Simulation summary

Task: estimate the DFT-r2SCAN result for an In atom (bonded to 5 O; 3.66 Å from the defect) at interstitial H (charge +1; as a hydroxyl; nearest metals Zn at 2.3 Å, In at 2.4 Å, In at 2.4 Å, In at 2.6 Å and In at 3.7 Å) in amorphous In-Zn-O with In:Zn = 5:1 (remark: such values missed their lab check, which had only other elements; a learned potential made the glass; the sign means little, as η is near 1).
Answer: ¹¹⁵In C_Q 328 MHz and quadrupolar asymmetry 0.91

Q: What does LAK on r2SCAN geometries give for an In atom (bonded to 6 O; 3.14 Å from the defect) at interstitial H (charge -1; as H on metal; nearest metals In at 1.8 Å, In at 1.9 Å, Ga at 2.8 Å, In at 3.1 Å and In at 3.4 Å) in amorphous In-Ga-O with In:Ga = 3:1 (remark: such values missed their lab check, which had only other elements; a learned potential made the glass; usually not the lowest form at this charge)?
A: The ¹¹⁵In C_Q is -120 MHz.

Task: estimate the DFT-r2SCAN result for an In atom (bonded to 5 O at 2.04 to 2.19 Å) in amorphous In-Ga oxide (In:Ga = 2:1) (defect-free, quenched sample 6) (remark: such values missed their lab check, which had only other elements; a learned potential made the glass).
Answer: ¹¹⁵In C_Q -228 MHz and quadrupolar asymmetry 0.71

Task: estimate the HSE06 on r2SCAN geometries result for an In atom (bonded to 6 O; 3.90 Å from the defect) at an O vacancy holding one H (charge -1; as H on metal; the missing O was bonded to 2 In and 2 Zn; nearest metals Zn at 2.1 Å, Zn at 2.2 Å, In at 2.5 Å, In at 2.5 Å and In at 3.2 Å) in amorphous In-Zn-O with In:Zn = 2:1 (remark: such values missed their lab check, which had only other elements; a learned potential made the glass; the structure isn't a minimum in HSE06; it may ionize in a larger cell; metals trap two of the electrons, and in HSE06 such forms are almost never as stable as charge +1; includes a lasting rearrangement of the glass).
Answer: ¹¹⁵In C_Q 195 MHz

Task: estimate the HSE06 on r2SCAN geometries result for an In atom (bonded to 5 O; 2.97 Å from the defect) at interstitial H (charge +1; as a hydroxyl; nearest metals Ga at 2.5 Å, In at 2.7 Å, In at 3.0 Å, Zn at 3.0 Å and Ga at 3.1 Å) in amorphous In-Ga-Zn oxide (In:Ga:Zn = 1:2:1) (remark: such values missed their lab check, which had only other elements; a learned potential made the glass).
Answer: ¹¹⁵In C_Q -309 MHz

Task: estimate the DFT-r2SCAN result for an In atom (bonded to 5 O at 2.11 to 2.24 Å) in amorphous In-Ga oxide (In:Ga = 1:2) (defect-free, quenched sample 7) (remark: such values missed their lab check, which had only other elements; a learned potential made the glass).
Answer: ¹¹⁵In C_Q -209 MHz and quadrupolar asymmetry 0.62

Q: What does DFT-r2SCAN give for an In atom (bonded to 4 O at 2.03 to 2.13 Å) in amorphous In-Zn-O with In:Zn = 1:1 (quenched sample no. 6, free of defects) (remark: such values missed their lab check, which had only other elements; a learned potential made the glass)?
A: The ¹¹⁵In C_Q is -319 MHz and the quadrupolar asymmetry is 0.56.

Q: What does HSE06 on r2SCAN geometries give for an In atom (bonded to 5 O; 3.64 Å from the defect) at interstitial H (charge +1; as a hydroxyl; nearest metals Zn at 2.4 Å, In at 2.5 Å, In at 2.6 Å, In at 2.7 Å and In at 3.0 Å) in amorphous 5:1:6 indium-gallium-zinc oxide (remark: such values missed their lab check, which had only other elements; a learned potential made the glass; the structure isn't a minimum in HSE06)?
A: The ¹¹⁵In C_Q is 244 MHz.

Q: What does HSE06 on r2SCAN geometries give for an In atom (bonded to 5 O; to 6 O without the defect; 2.86 Å from the defect) at an O vacancy (charge 0; the missing O was bonded to 3 In and 1 Ga; nearest metals Ga at 1.7 Å, In at 1.9 Å, In at 2.4 Å, In at 2.9 Å and In at 3.5 Å) in amorphous 10:1:1 indium-gallium-zinc oxide (remark: such values missed their lab check, which had only other elements; a learned potential made the glass)?
A: The ¹¹⁵In C_Q is 292 MHz.

Task: estimate the HSE06 on r2SCAN geometries result for an In atom (bonded to 6 O; 3.45 Å from the defect) at an O vacancy (charge +2; the missing O was bonded to 1 In and 2 Ga; nearest metals Ga at 2.1 Å, Ga at 2.2 Å, In at 2.8 Å, In at 3.4 Å and In at 3.5 Å) in amorphous 3:1:1 indium-gallium-zinc oxide (remark: such values missed their lab check, which had only other elements; a learned potential made the glass).
Answer: ¹¹⁵In C_Q 173 MHz

Task: estimate the HSE06 on r2SCAN geometries result for an In atom (bonded to 5 O; to 6 O without the defect; 2.76 Å from the defect) at an O vacancy holding one H (charge +1; as H on metal; the missing O was bonded to 4 In; nearest metals In at 2.1 Å, In at 2.2 Å, In at 2.3 Å, In at 2.8 Å and In at 3.8 Å) in amorphous 4:1:1 indium-gallium-zinc oxide (remark: such values missed their lab check, which had only other elements; a learned potential made the glass).
Answer: ¹¹⁵In C_Q -201 MHz

Q: What does DFT-r2SCAN give for an In atom (with a share of the trapped electrons; neighbours O at 2.18, 2.25, 2.26, 2.36 and 2.43 Å; nearest metal Zn at 2.84 Å; 1.83 Å from the defect) at an O vacancy (charge 0; the missing O was bonded to 1 In and 2 Zn; nearest metals Zn at 1.7 Å, Zn at 1.8 Å, In at 1.8 Å, In at 3.2 Å and Ga at 3.5 Å) in amorphous 3:1:2 indium-gallium-zinc oxide (remark: such values missed their lab check, which had only other elements; a learned potential made the glass)?
A: The ¹¹⁵In C_Q is -277 MHz and the quadrupolar asymmetry is 0.07.

Q: What does LAK on r2SCAN geometries give for an In atom (bonded to 5 O; 3.65 Å from the defect) at an O vacancy with one H 2.1 Å away (charge -1; as H on metal; the missing O was bonded to 3 In; the metals nearest to the vacant site are In at 1.6 Å, In at 1.8 Å, In at 2.1 Å, In at 3.6 Å and In at 3.8 Å) in amorphous In2O3 (remark: such values missed their lab check, which had only other elements; a learned potential made the glass; it may ionize in a larger cell; metals trap two of the electrons, and in HSE06 such forms are almost never as stable as charge +1)?
A: The ¹¹⁵In C_Q is 224 MHz.

Task: estimate the DFT-r2SCAN result for an In atom (bonded to 6 O; 3.85 Å from the defect) at an O vacancy with one H 3.5 Å away (charge -1; as H on metal; the missing O was bonded to 1 In and 3 Zn; the metals nearest to the vacant site are In at 1.6 Å, In at 1.8 Å, Zn at 2.0 Å, Zn at 3.6 Å and In at 3.9 Å) in amorphous InGaZnO4 (cooled at 270 K/ps) (remark: such values missed their lab check, which had only other elements; a learned potential made the glass; metals trap two of the electrons, and in HSE06 such forms are almost never as stable as charge +1; includes a lasting rearrangement of the glass).
Answer: ¹¹⁵In C_Q 164 MHz and quadrupolar asymmetry 0.83

Task: estimate the LAK on r2SCAN geometries result for an In atom (neighbours O at 2.00, 2.06, 2.14, 2.19 and 2.33 Å; nearest metal Zn at 2.84 Å; 2.23 Å from the defect) at an O vacancy (charge +2; the missing O was bonded to 2 In and 1 Ga; nearest metals Ga at 2.0 Å, In at 2.2 Å, In at 2.5 Å, Ga at 3.3 Å and Zn at 3.6 Å) in amorphous 2:1:2 indium-gallium-zinc oxide (remark: such values missed their lab check, which had only other elements; a learned potential made the glass; includes a lasting rearrangement of the glass).
Answer: ¹¹⁵In C_Q -349 MHz and quadrupolar asymmetry 0.25

Q: What does HSE06 on r2SCAN geometries give for an In atom (bonded to 6 O and 1 H; to 6 O without the defect; 2.37 Å from the defect) at an O vacancy holding one H (charge -1; as H on metal; the missing O was bonded to 2 In and 1 Ga; nearest metals Ga at 1.7 Å, In at 1.8 Å, In at 2.2 Å, Ga at 3.1 Å and Ga at 3.4 Å) in amorphous 3:2:1 indium-gallium-zinc oxide (remark: such values missed their lab check, which had only other elements; a learned potential made the glass; it may ionize in a larger cell; metals trap two of the electrons, and in HSE06 such forms are almost never as stable as charge +1)?
A: The ¹¹⁵In C_Q is -314 MHz.

Task: estimate the DFT-r2SCAN result for an In atom (bonded to 5 O; 3.27 Å from the defect) at interstitial H (charge -1; as H on metal; nearest metals Ga at 1.7 Å, Ga at 2.0 Å, In at 3.1 Å, In at 3.1 Å and In at 3.3 Å) in amorphous In-Ga-O with In:Ga = 1:1 (remark: such values missed their lab check, which had only other elements; a learned potential made the glass; usually not the lowest form at this charge).
Answer: ¹¹⁵In C_Q 128 MHz and quadrupolar asymmetry 0.34

Q: What does HSE06 on r2SCAN geometries give for an In atom (bonded to 6 O at 2.14 to 2.25 Å) in amorphous 2:1:3 indium-gallium-zinc oxide (quenched sample no. 5, free of defects) (remark: such values missed their lab check, which had only other elements; a learned potential made the glass)?
A: The ¹¹⁵In C_Q is 120 MHz.

Task: estimate the HSE06 on r2SCAN geometries result for an In atom (bonded to 6 O at 2.11 to 2.40 Å) in amorphous 2:3:1 indium-gallium-zinc oxide (quenched sample no. 8, free of defects) (remark: such values missed their lab check, which had only other elements; a learned potential made the glass).
Answer: ¹¹⁵In C_Q 254 MHz

Q: What does HSE06 on r2SCAN geometries give for an In atom (with a share of the trapped electrons; neighbours O at 2.19, 2.24, 2.24 and 2.34 Å; nearest metal Zn at 2.78 Å; 2.46 Å from the defect) at interstitial H (charge -1; as a hydroxyl; nearest metals In at 2.5 Å, Zn at 2.5 Å, Zn at 2.6 Å, Zn at 2.6 Å and Zn at 2.7 Å) in amorphous In-Zn oxide (In:Zn = 1:3) (remark: such values missed their lab check, which had only other elements; a learned potential made the glass; it may ionize in a larger cell; metals trap two of the electrons, and in HSE06 such forms are almost never as stable as charge +1; includes a lasting rearrangement of the glass)?
A: The ¹¹⁵In C_Q is -194 MHz and the quadrupolar asymmetry is 0.74.